formula  space group  system  method  remark  result
germanium  -  gallium–vacancy pair (Ga_Ge–V_Ge), at the measured lattice, charge -1, atom: Ge with 3 Ge at 2.51 Å, 2.0 Å from the defect  r2SCAN meta-GGA  the ground state's spin is unsure  Bader charge of Ge (ground state) 0.00 e; change in the Bader charge of Ge (from the perfect crystal) 0.00 e
α-cristobalite SiO2(101) with 2.4 OSiMe3 and 2.4 OH per nm²  -  recoil ejection of Si(CH3)3 from the surface, kick along the outward normal to the group Si(CH3)3 as a whole, which has 1 Si-O bond to the surface and whose Si lies 2.25 Å below the highest atom, 1.63 nm² cell at 0 K, one trajectory after a recoil of 9.128 eV  r²SCAN molecular dynamics  -  magnetic moment within the Si(CH3)3's atomic spheres (at 122.8 fs) 0.19 μB; magnetic moment within the Si(CH3)3's atomic spheres (at 148.3 fs) 0.28 μB
hydroxylated α-Al2O3(0001), with 15.3 bridging OH per nm²  -  gain peak (mostly the O-H stretch of hydrogen-bonded OH bonded to three Al) in the infrared difference spectrum (after less before, reacting groups only, field normal to the surface, 20 cm-1 line width) of the step O-SiMe3* + AlMe3 → O-AlMe2* + SiMe4 (earlier: SiMe3(NMe2) binds at O-H and loses NMe2 as HNMe2), 1.4 nm² cell  r²SCAN+rVV10  such values missed their lab check in r2SCAN+rVV10; the product may have lower forms  harmonic wavenumber 3257 cm-1
a-GaZnO (Ga:Zn = 1:1)  -  O atom (neighbours Zn at 1.89 Å (which has 4 O), Zn at 1.90 Å (4 O), Zn at 1.91 Å (4 O)), quenched sample no. 3, free of defects, convolved with a 1 eV broadening function, energies calibrated on the observed peak of ZnO  LAK with a full core hole on r²SCAN geometries  not checked against measurements; a learned potential made the glass  peak cross-section of the O K-edge absorption (1st of 4 peaks) 1.08 Mb; peak cross-section of the O K-edge absorption (2nd of 4 peaks) 0.91 Mb; peak cross-section of the O K-edge absorption (3rd of 4 peaks) 0.50 Mb; peak cross-section of the O K-edge absorption (4th of 4 peaks) 0.46 Mb
the aqueous cleavage of the Al-O bond of Al(OH)2(H2O)-OAl(OH)2(H2O) (a cluster model of Al2O3) by HO2⁻ (keeping its O-O bond)  -  3 further explicit waters, etchant at 1 mol/L, a path on which the metal first binds the new group  ωB97M-V/C-PCM//B3LYP-D4  this method missed its lab check; includes the metal's uptake of water; the metal may hold too few waters; forms with a further bridge, which can be much lower, were left out  Gibbs energy of the fourth transition state relative to the separated reactants (Al-O breaks, 25 °C) -41.3 kJ/mol; Gibbs energy of the product complex relative to the separated reactants (25 °C) -61.7 kJ/mol
HfO2  Pca21  Si on Hf's site next to interstitial O, charge -1, spin 1/2, about C1 symmetry, nucleus: O with 1 O at 1.98 Å and 3 Hf at 2.03 to 2.19 Å, 1.98 Å from the atom with the most spin  HSE06 hybrid DFT  this charge is never the stable one; the electron may be partly the host's own  isotropic ¹⁷O hyperfine coupling a -64.8 MHz; axial ¹⁷O hyperfine coupling b (A∥ = a + 2b) -77.0 MHz; quadrupole coupling eQVzz/h of ¹⁷O -6.54 MHz; field-gradient asymmetry η 0.29; net spin on the atom (in its Voronoi cell) 0.464 electrons; net s spin on the atom (in its PAW sphere) 0.011 electrons
polar orthorhombic (Pca21) HfO2 with Sr on 6.25% of the cation sites and compensating vacancies on 3.12% of the O sites  -  (001) film at -2% biaxial strain, one quasi-random Hf30Sr2O62 cell, uniform polarization reversal with the polar and spacer layers swapping roles  DFT-LDA  the same calculation in r2SCAN+rVV10 missed its lab check; real films switch at far lower fields  intrinsic coercive field from the path's steepest slope (forward) 9.9 MV/cm; intrinsic coercive field from the path's steepest slope (backward) 2.4 MV/cm
single H impurity on a subsurface Ni site 2.0 Å deep in ferromagnetic Ni(111)  -  H at the side of the vacancy, vacancy formation included  rev-vdW-DF2  this method missed its lab check on pure metals  substitution energy (H taken from gaseous ½ H2, Ni returned to ferromagnetic solid Ni) 1.19 eV; segregation energy (from the like site 4.0 Å deep, negative if this site is favored) -0.21 eV
SiH3Cl adsorbed on Si-terminated MnP-type RhSi(011) (axes b < a < c) precovered with 4.4 CH2CHCH2 per nm²  -  supercell area of 1.58 nm²  rev-vdW-DF2  this method missed its lab check on clean surfaces; an adsorbed state may be short-lived; it binds differently on the clean surface  change in adsorption energy from the clean surface (positive if weaker) 0.28 eV
cubic yttrium oxide  Ia-3  nickel dopant on an yttrium site, Y site with 6 O ligands, mean bond length 2.28 Å, net spin moment 2 μB when the charge is -1 and 1 μB when it is -2, metastable geometry at charge -1  HSE06 hybrid DFT  such energies were too low in their lab check  vertical photoionization energy (electron release from charge -2) 2.78 eV
ZrCp(NMe2)3 adsorbed on hydroxylated rutile SnO2(110), with 4.7 terminal OH and 4.7 bridging OH per nm²  -  coverage 0.78 per nm², reacted: ZrC11H24N3 (with H from the surface, on O)  RPBE-D3//r²SCAN+rVV10  not checked against measurements; depends on the slab's thickness; other products may be lower  reactive adsorption energy from the gas (negative if exothermic) -1.47 eV
a-InZnO (In:Zn = 1:3)  -  O atom (of a hydroxyl; neighbours Zn at 2.00 Å (which has 4 O), Zn at 2.08 Å (4 O), Zn at 2.10 Å (4 O); H at 0.972 Å; 0.97 Å from the defect) at interstitial H (charge -1; as a hydroxyl; nearest metals In at 2.5 Å, Zn at 2.5 Å, Zn at 2.6 Å, Zn at 2.6 Å and Zn at 2.7 Å)  r²SCAN ΔSCF  a learned potential made the glass; it may ionize in a larger cell; metals trap two of the electrons, and in HSE06 such forms are almost never as stable as charge +1; includes a lasting rearrangement of the glass; without the cell's charged background, about 0.2 eV higher per unit of positive charge  core-level O 1s binding-energy shift (relative to its element's mean in the defect-free film) 1.63 eV